First-principles data

inverse Heusler Fe₂CuAl by DFT (r2SCAN) -> shortest Fe–Al distance 2.51 Å, shortest Fe–Cu distance 2.51 Å, shortest Fe–Fe distance 2.51 Å
NbW₅ (space group Cmmm, #65) by DFT (r2SCAN) -> number of 4d electrons per niobium atom in filled states 4.3, Nb 4d-band center vs. EF (occupied states) -2.72 eV, number of 5d electrons per tungsten atom in filled states 4.9, W 5d-band center vs. EF (occupied states) -2.88 eV
Y₈SiP₃Te₄ (space group R3̄m, #166) by r2SCAN+rVV10 -> N(EF) with SOC 0.34 per eV per atom
K3TeCl (space group P21/m) by hybrid DFT (HSE06) -> calculated bandgap energy 2.3 eV